Calculated properties

When the Sn_Li defect in ferroelectric TaLiO₃ (No. 161) is calculated with hybrid DFT (HSE06) (remark: the host's gap is unsure), the transition level ε(3+/+) measured from the VBM is 4.08 eV and the transition level ε(3+/+) measured down from the CBM is 1.41 eV. When Br2 adsorbed on bare TiN(100) (coverage 0.86 per nm², reacted: split into 2 × Br (on Ti), 1 Br-Br bond opened) is calculated with rev-vdW-DF2 (remark: the same calculation in r2SCAN+rVV10 missed its lab check), the reaction energy for chemisorption from the gas, with reaction at the surface (negative = exothermic) is -4.35 eV. When S-covered Mo(100) at a coverage of 15.2 S atoms/nm², starting from the clean surface (0.79 nm² cell) is calculated with rev-vdW-DF2//r²SCAN+rVV10 (remark: a rebuilt layer, which a real surface needn't reach; r2SCAN+rVV10 missed its lab check on level shifts; r2SCAN+rVV10's magnetism here may be an artefact), the WF is 5.30 eV and the ΔWF vs. unmodified surface is 0.94 eV. We ran DFT-PBEsol on the band of the antisymmetric C-H stretch of CH3 bonded to C (2 modes per cell) at the reacting site after the step O-H* + Si(nPr)Cl3 → O-Si(nPr)Cl2* + HCl on α-cristobalite SiO2(101) with 4.9 single silanols per nm² (1.6 nm² cell) (remark: the product may have lower forms) and found that its average bond length for the stretching mode is 1.103 angstrom. When adsorbed CH₃NH₂ on the Si-terminated (011) facet of PtSi (axes chosen so that b < a < c) is calculated with rev-vdW-DF2 (remark: this method missed its lab check), the ΔE_ads (negative for stable adsorption) is -1.51 eV and the formation energy (gas-phase references: CH₄, NH₃, H₂) is -0.47 eV. We ran DD-RSH-CAM on the As_O defect in cubic Y₂O₃ (No. 206) (remark: the host's gap may be too wide; this method missed its lab check) and found that its transition level ε(3+/+) measured from the VBM is 3.20 eV, its transition level ε(3+/+) measured down from the CBM is 3.88 eV, its transition level ε(+/−) measured from the VBM is 4.52 eV and its transition level ε(+/−) measured down from the CBM is 2.56 eV. When *C₂H₅ → *C₂H₄ + *H on the Co/Si-terminated CoSi₂(110) facet is calculated with rev-vdW-DF2 (remark: this method missed its lab check; the barrier may be too low, as DFT didn't follow the whole path), the activation energy (Ea) relative to the adsorbed reactant state is 0.71 eV. We ran r²SCAN+rVV10//rev-vdW-DF2 on the reaction Ru(cyclo[C(CH(CH3)2)CHCHC(CH2)CHCH])(tmm)* → Ru(tmm)* + cyclo[C(CH(CH3)2)CHCHC(CH2)CHCH]* on Ru(0001) (tmm: trimethylenemethane) (remark: the same calculation in rev-vdW-DF2 missed its lab check; close to its periodic image, so may depend on the cell's size; the barrier may be too low, as DFT didn't follow the whole path) and found that its activation energy (Ea) relative to the adsorbed reactant state is 0.67 eV. We ran DFT-PBEsol on perovskite SrTiO₃ with 1 Al and 1 Nb both substituting for Ti per 8 formula units (lowest arrangement found, stress-free, space group Pm, pseudocubic axes a ≤ b ≤ c) (remark: not checked against measurements) and found that its lattice constant a is 3.883 angstrom, its cell length b is 3.883 angstrom, its length of lattice vector c is 3.904 angstrom, its unit-cell volume per formula unit (V/Z) is 58.85 Å³ and its average bond angle at the anions bridging octahedra is 171.8 °. When gaseous InCl3(py) (name: trichloro(pyridine)indium) is calculated with r²SCAN-D4//ωB97X-D3(BJ) (remark: not checked against measurements), the vertical ionization potential is 9.78 eV, the AIE is 9.45 eV, the vertical EA is 0.91 eV, the adiabatic electron affinity is 1.45 eV and the VDE (anion) is 1.77 eV. We ran ωB97M-V/SMD//B3LYP-D4 on the aqueous cleavage of the Ge-H bond of GeH(GeH3)2-H (a cluster model of germanium) by water (helped by H3PO4) (3 further explicit waters, etchant at 1 mol/L, direct path with no adduct) (remark: this method missed its lab check) and found that its relative Gibbs free energy of the TS for Ge–O formation, Ge–H cleavage and 3 H transfers at 25 °C (separated reactants = 0) is 157.6 kJ mol⁻¹ and its G_rel of the product complex (25 °C, reference: infinitely separated reactants) is 23.5 kJ mol⁻¹. We ran r²SCAN + Boltzmann transport with a constant mean free path on Pd₅Ba (No. 191) (r2SCAN structure) (remark: this method missed its lab check; a component's sign depends on the scattering that is assumed) and found that its weak-field ordinary Hall coefficient at 295 K with the magnetic field along the a axis is 0.632 ×10⁻¹⁰ m³/C, its RH (ordinary, B → 0, B ∥ c, T = 295 K, negative if electron-like) is 3.86 ×10⁻¹⁰ m³/C and its ordinary Hall coefficient R0 in the weak-field limit at 295 K, averaged over directions (negative for electron-like carriers) is 1.71 ×10⁻¹⁰ m³/C.